crystal  system  functional  remark  result
chlorinated monoclinic HfO2(-111), with 2.3 terminal Cl and 6.9 bridging Cl per nm²  tetrakis(ethylmethylamido)hafnium adsorbed, 1.31 nm² cell  rev-vdW-DF2//r2SCAN+rVV10  not checked against measurements; includes the strain of a crowded layer  molecular adsorption energy (negative if bound) -0.72 eV
methyl-terminated amorphous SiO2 with residual OH (2.8 Si-CH3 and 1.4 OH per nm²), a model of SiOCH  reaction O-H* + Co(iPr-amd)2 → O-Co(iPr-amd)* + HiPr-amd (Co(iPr-amd)2 = bis(N,N'-diisopropylacetamidinato)cobalt) at a full inhibitor layer of (dimethylamino)trimethylsilane (bound by SiMe3(NMe2) + H* → SiC3H9* + C2H7N; 0.7 per nm²), 1.45 nm² surface unit cell, gas-phase pressure of 10 Pa  transition-state theory on r2SCAN+rVV10  not checked against measurements; from a constrained structure, not a true saddle; one patch of a glass that a learned potential made; the slab may have a lower form; with estimated vibrations  Arrhenius activation energy of the reaction from the adsorbed state (250 °C) 0.33 eV; log10 of the prefactor of the reaction from the adsorbed state in s⁻¹ (250 °C) 11.5; log10 of the rate constant of the reaction from the adsorbed state in s⁻¹ (250 °C) 8.3; log10 of the reaction probability per collision (250 °C) -6.1
bare W(110) surface  reaction MoCl5 → MoCl4* + Cl* at a full inhibitor layer of phenylphosphonic acid (bound by PhPO3H2 → PC6H6O3* + ½ H2; 2.0 per nm²), less one molecule per cell,, 1.48 nm² surface unit cell, gas-phase pressure of 10 Pa  transition-state theory on r2SCAN+rVV10  not checked against measurements; from a constrained structure, not a true saddle; with estimated vibrations  Arrhenius activation energy of the reaction from the adsorbed state (400 °C) 0.10 eV; log10 of the prefactor of the reaction from the adsorbed state in s⁻¹ (400 °C) 13.2; log10 of the rate constant of the reaction from the adsorbed state in s⁻¹ (400 °C) 12.4; log10 of the forward rate per site in s⁻¹, ignoring the reverse reaction (400 °C) 4.1
TiN(111), with a full layer of F in the places of the next N  reaction MoOCl4 → MoCl4* + O* (in which further bonds part too), 0.93 nm² cell, gas at 10 Pa  transition-state theory on optB88-vdW//r2SCAN+rVV10  r2SCAN+rVV10 missed its lab check on sticking probabilities; a structure isn't fully relaxed; includes a rearrangement of the surface; its electronic state is in doubt; other bonds change too; the path was followed in a higher electronic state; the saddle may be that of another motion  Arrhenius activation energy of the reaction from the adsorbed state (250 °C) 0.36 eV; log10 of the rate constant of the reaction from the adsorbed state in s⁻¹ (250 °C) 9.2
bare Ru(0001) surface  reaction NiCp2 → C10H9Ni* + H* (by C-H scission; NiCp2 = bis(cyclopentadienyl)nickel) at a full inhibitor layer of aniline (bound by aniline → C6H6N* + ½ H2; 1.9 per nm²), A = 1.57 nm² per cell  rev-vdW-DF2//r2SCAN+rVV10  not checked against measurements  reaction energy (from the separated reactants to the adsorbed products) -1.42 eV
clean a-Al2O3 surface  reaction Ru(PhEt)(Et-chd) → Ru(PhEt)* + Et-chd (Ru(PhEt)(Et-chd) = (1-ethyl-1,4-cyclohexadiene)(ethylbenzene)ruthenium), A = 1.11 nm² per cell  optB88-vdW//r2SCAN+rVV10  r2SCAN+rVV10 missed its lab check on barriers; a higher saddle may lie on the way; a lower path may exist; crowded by its periodic images; includes a rearrangement of the surface; one patch of a glass that a learned potential made; the saddle may be that of another motion  activation barrier (from the adsorbed state) 1.82 eV
bare Cu(111) surface  HfCl4 adsorbed on a full inhibitor layer of diethyl disulfide (bound by Et2S2 → 2 C2H5S*; 2.7 per nm²), A = 1.48 nm² per cell  r2SCAN+rVV10  -  shortest distance from the molecule's Cl to the surface's Cu 2.48 Å; shortest distance from the molecule's Hf to an inhibitor's S 2.66 Å; height of the precursor's Hf above the undisturbed layer's top heavy atom -0.7 Å; net Bader charge of the adsorbed molecule -0.18 e
Si0.5Ge0.5(100)-(2×1) slab with one H adsorbed on each atom of the surface dimers  reaction MoOCl4 → MoCl4* + O*, 1.22 nm² surface unit cell, gas-phase pressure of 10 Pa  transition-state theory on r2SCAN+rVV10  this method missed its lab check on sticking probabilities; a higher saddle may lie on the way; one random arrangement of the alloy; other bonds change too; with estimated vibrations  log10 of the reverse rate constant in s⁻¹ (250 °C) -2.5
a-Si3N4 with 4.3 NH2/nm² and 4.3 NH/nm²  tetrakis(dimethylamido)hafnium adsorbed on a full inhibitor layer of phenol (bound by phenol → C6H5O* + H*; 1.7 per nm²), A = 1.16 nm² per cell  ωB97M-V//r2SCAN+rVV10  not checked against measurements; one patch of a glass that a learned potential made; the slab has a lower form  molecular adsorption energy (negative if bound) -1.24 eV
bare Co(0001) surface  reaction MoCl5 → MoCl4* + Cl* at a full inhibitor layer of butanethiol (bound by BuSH → C4H9S* + ½ H2; 6.1 per nm²), A = 1.47 nm² per cell  optB88-vdW//r2SCAN+rVV10  not checked against measurements; a surface atom is drawn up, over an unknown barrier; from a constrained structure, not a true saddle  transition-state energy (relative to the separated reactants) 1.94 eV
non-crystalline InGaZnO4 with 6.9 surface OH groups per square nanometer  reaction Ru(dmbd)(CO)3 → Ru(dmbd)(CO)2* + CO (Ru(dmbd)(CO)3 = tricarbonyl(2,3-dimethylbutadiene)ruthenium), 1.16 nm² surface unit cell, gas-phase pressure of 10 Pa  transition-state theory on HSE06-D3(BJ)//r2SCAN+rVV10  not checked against measurements; one patch of a glass that a learned potential made; the slab has a lower form  Arrhenius activation energy of desorption of the gaseous product (250 °C) 0.22 eV; log10 of the rate constant of desorption of the gaseous product in s⁻¹ (250 °C) 12.7